K2TeBr4I2 (space group C2/m), biaxial ε_∥ = -2%, (010) plane
functional: vdW-DF-cx
calculated band gap: 1.84 eV

CuGaSi2O6 (space group R3), at 5 GPa
functional: DFT (r2SCAN)
effective mass of electrons: 0.38 m₀

Hf2ZrVN4 (space group Pmmm), at the lattice parameters of Hf2ZrTiN4
functional: hybrid DFT (HSE06)
calculated band gap: 0.00 eV

Mg2SnTe4 (space group I-42m)
functional: WC
remark: doubtful: the differences between the cells may be largely numerical noise or rounding
bulk modulus: 25 GPa

ZnPb3O4 (space group Amm2)
functional: hybrid DFT (HSE06)
calculated band gap: 1.30 eV

Ba2RuPbS6 (space group P4/mmm), P = 2 GPa
functional: hybrid DFT (HSE06)
remark: doubtful
DOS spin polarization near E_F: -48.65 %

Ba3Lu2O6 (space group I4/mmm)
functional: DFT (r2SCAN)
strong optical absorption onset E_onset at 10 μm⁻¹: 4.316 eV
R(589 nm): 12.16 %
real refractive index (589 nm): 2.071
Im(ñ) at 589 nm: 0.000
real refractive index (193 nm): 2.408
Im(ñ) at 193 nm: 0.817

Y2CrMoCSi2 (space group Cm)
functional: DFT (r2SCAN)
average volume per atom: 16.7 Å^3/atom

Fe5PtPdNi3 (space group Amm2)
functional: EAM (force field)
remark: without LO-TO splitting
top zone-centre optical mode: 274 cm⁻¹

GeTi4S7Se3 (space group P3m1)
functional: rev-vdW-DF2
E_f: -1.15 eV per atom

elemental selenium (space group C2221), under uniaxial strain of -2% in the [010] direction
functional: TASK
direction-averaged hole mass m_h (harmonic mean): 0.886 m₀
lab value: unstrained Se (trigonal, P3121): hole mass 1.4 m_e (density-of-states)

NaAu3GeTe4 (space group P-43m)
functional: DFT (LDA)
remark: doubtful
density of states within about 0.2 eV of the Fermi energy: 1.026 states/eV per atom

CdGa2S2Se2 (space group P1)
functional: LC-ωPBE
lowest zone-center optical phonon frequency (negative if imaginary): 77.22 cm⁻¹

TaPtSe4 (space group P2/m)
functional: rev-vdW-DF2
density of states within about 0.2 eV of the Fermi energy: 0.547 states/eV per atom

LaLuSc2Se6 (space group P3m1), under uniaxial strain of -1.5% in the [1-100] direction
functional: DFT-PBEsol
remark: doubtful
effective mass of electrons: 0.47 m₀

Sn4S4SeTe3 (space group P3m1), (0001) biaxial strain, ε_∥ = +2%, ε_⊥ = 0
functional: rev-vdW-DF2
density of states within about 0.4 eV of the Fermi energy: 0.357 states/eV per atom
strain energy: 7.056 meV per atom
mean in-plane normal stress in the tension-positive convention: 2.036 GPa